Computed values

Within r²SCAN ΔSCF, a Ga atom (with a share of the trapped electrons; neighbours O at 1.85, 1.85 and 1.97 Å; nearest metal In at 2.77 Å; 5.24 Å from the defect) at interstitial H (charge -1; as a hydroxyl; nearest metals Ga at 2.4 Å, Zn at 2.6 Å, Ga at 2.6 Å, Ga at 2.6 Å and In at 2.9 Å) in amorphous phase of In-Ga-Zn-O with 2:1:1 cation stoichiometry (remark: not checked against measurements; a learned potential made the glass; the structure isn't a minimum in HSE06; metals trap two of the electrons, and in HSE06 such forms are almost never as stable as charge +1; includes a lasting rearrangement of the glass; without the cell's charged background, about 0.2 eV higher per unit of positive charge) is found to have a core-level Ga 2p binding-energy shift (relative to its element's mean in the defect-free film) of -0.15 eV.

a single interstitial Cu atom in a-CaMgSi$_{2}$O$_{6}$ (q = +1, mean over supercells) was studied in r²SCAN+rVV10 on r²SCAN geometries (remark: not checked against measurements; a learned potential made the glass), where its barrier to migrate 10 Å from its lowest site equals 1.51 eV.

Within r²SCAN, As on Si's site next to a vacancy of Si in diamond cubic Si (Fd-3m) (net spin 0 μB at charge +1 and 1 μB at charge 0) (remark: such energies were too low in their lab check) is found to have a vertical emission energy if radiative (electron capture at charge +1) of 0.57 eV and a vertical photoionization energy (hole release from charge +1) of 0.20 eV.

Within r²SCAN + a Boltzmann size-effect model, CsCl-type OsSi (orientation-averaged, single crystal, diffuse surface scattering (p = 0)) (remark: not checked against measurements; its bulk resistivity comes from a calculation that missed its lab check) is found to have a thin-film resistivity at 295 K (5 nm thick) of 19.1 μΩ cm, a thin-film resistivity at 295 K (10 nm thick) of 12.6 μΩ cm, a thin-film resistivity at 295 K (20 nm thick) of 8.83 μΩ cm and a thin-film resistivity at 295 K (50 nm thick) of 6.27 μΩ cm.

CaPt$_{2}$Ge$_{2}$ (P4/nmm) (structure optimized with r2SCAN) was studied in PBEsol + Boltzmann transport with a constant relaxation time (remark: the same calculation in r2SCAN missed its lab check on Hall coefficients for a constant mean free path; the mean Hall coefficient's sign depends on the scattering that is assumed; so anisotropic that a polycrystal's value can lie far from the mean), where its ordinary weak-field Hall coefficient at 295 K (negative if electron-like) (field along a) equals -0.294 ×10⁻¹⁰ m³/C, its ordinary weak-field Hall coefficient at 295 K (negative if electron-like) (field along c) equals -0.555 ×10⁻¹⁰ m³/C and its ordinary weak-field Hall coefficient at 295 K (negative if electron-like) (averaged over directions) equals -0.381 ×10⁻¹⁰ m³/C.

Si-terminated TiSi(210) (lattice constants b < c < a) with adsorbed C$_{2}$H$_{6}$ was studied in detailed balance with unit sticking on r²SCAN+rVV10//rev-vdW-DF2 (remark: the same calculation in rev-vdW-DF2 missed its lab check on binding energies), where its log10 of the desorption rate constant in s⁻¹ (200 °C) equals 11.0, its log10 of the desorption rate constant in s⁻¹ (300 °C) equals 11.6 and its log10 of the desorption rate constant in s⁻¹ (400 °C) equals 12.0.

Within harmonic transition-state theory on r²SCAN+rVV10//rev-vdW-DF2, the surface reaction CH$_{2}$CCHC(CH$_{2}$)O* → CH$_{2}$CCHCCH$_{2}$* + O* on the Si-terminated PtSi(011) surface (axes b < a < c) (remark: the same calculation in rev-vdW-DF2 missed its lab check on barriers) is found to have a log10 of the forward rate constant in s⁻¹ (200 °C) of -4.3, a log10 of the forward rate constant in s⁻¹ (300 °C) of -1.1 and a log10 of the forward rate constant in s⁻¹ (400 °C) of 1.1.

the gas-phase reaction [AgH]2 → 2 AgH was studied in a collision-limit estimate on CCSD(T)//PBE0-D3(BJ) (remark: not checked against measurements), where its log10 of an upper bound on the high-pressure rate constant in s⁻¹ (200 °C) equals 3.3, its log10 of an upper bound on the high-pressure rate constant in s⁻¹ (300 °C) equals 5.3 and its log10 of an upper bound on the high-pressure rate constant in s⁻¹ (400 °C) equals 6.7.

Within r²SCAN, a palladium self-interstitial in Pd$_{2}$Si (P-62m) (remark: not checked against measurements; the crystal distorts easily, so it may depend on the cell) is found to have a migration volume (in the basal plane) of 1.2 Å³ and a magnitude of the saddle's imaginary frequency (in the basal plane) of 1.1 THz.

A Zn atom (bonded to 4 O and 1 H; to 5 O without the defect; 1.80 Å from the defect) at an O vacancy holding one H (charge +1; as H on metal; the missing O was bonded to 2 In, 1 Ga and 1 Zn; nearest metals In at 2.0 Å, Zn at 2.2 Å, In at 2.8 Å, Ga at 3.3 Å and Ga at 3.5 Å) in amorphous InGaZnO4 (cooled at 270 K/ps) was studied in LAK on r²SCAN geometries (remark: such values missed their lab check; a learned potential made the glass; includes a lasting rearrangement of the glass), where its quadrupole coupling C_Q of ⁶⁷Zn equals -12.6 MHz.

Within ωB97M-V//ωB97X-D3(BJ), gaseous SiH3(OPh) (name: (phenoxy)silane) (remark: not checked against measurements) is found to have a vertical ionization energy of 8.59 eV and an adiabatic ionization energy of 8.20 eV.

Within r²SCAN + spin-orbit coupling, padmaite (BiPdSe) (structure optimized with r2SCAN) is found to have a ballistic conductance per area (across the (001) plane) of 0.285 ×10¹⁵ S/m², a ballistic conductance per area (across the (110) plane) of 0.269 ×10¹⁵ S/m² and a ballistic conductance per area (across the (111) plane) of 0.272 ×10¹⁵ S/m².

Within binary-encounter-Bethe (BEB) theory on Hartree-Fock orbitals with an ωB97M-V threshold, gaseous SiF3(OPh) (name: trifluoro(phenoxy)silane) (remark: not checked against measurements) is found to have an electron-impact ionization rate coefficient (Maxwellian electrons, kT = 2 eV) of 3.9e-16 m³/s, an electron-impact ionization rate coefficient (Maxwellian electrons, kT = 3 eV) of 2.8e-15 m³/s, an electron-impact ionization rate coefficient (Maxwellian electrons, kT = 5 eV) of 1.8e-14 m³/s and an electron-impact ionization rate coefficient (Maxwellian electrons, kT = 10 eV) of 9.8e-14 m³/s.

Within r²SCAN+rVV10, a C atom (bonded to O and 2 C, and to O of the surface) of intact adsorbed hexafluoroacetylacetone (enol) on bare m-HfO$_{2}$(-111) surface (surface coverage 0.76 nm⁻²) (remark: at best metastable, as a reacted form is lower) is found to have a bond length C-O of 1.47 Å, a shortest bond length C-C of 1.49 Å, a longest bond length C-C of 1.55 Å, a bond length C-O (to the surface) of 1.37 Å and a height above the adsorbate-free surface's top heavy atom of 1.4 Å.

B-substituted SiGe (F-43m, Ge-site dopant fraction 6.25%, dopant concentration 1.5×10²¹ cm⁻³) (ordered alloy, neutral dopants in a periodic supercell, undoped r2SCAN lattice parameters) was studied in r²SCAN (remark: not checked against measurements), where its mean linear lattice strain if the cell were freed equals -1.042 %, its linear lattice strain per dopant density equals -7.11 Å³ and its calculated change in the band gap from the dopants' lattice strain alone equals -0.048 eV.

Within r²SCAN+rVV10, a free-standing (011) film of 8 cation layers cut from polar orthorhombic (Pca21) ZrO2 (polar axis c, with 2 × (OH⁻ added on the positive face and H⁺ added on the negative face) per 38 Å² cell) (remark: not checked against measurements) is found to have a mean cation Bader charge in cation layer 7 (counted from the polarization's positive face) of 2.67 e and a mean cation Bader charge in cation layer 8 (counted from the polarization's positive face) of 2.61 e.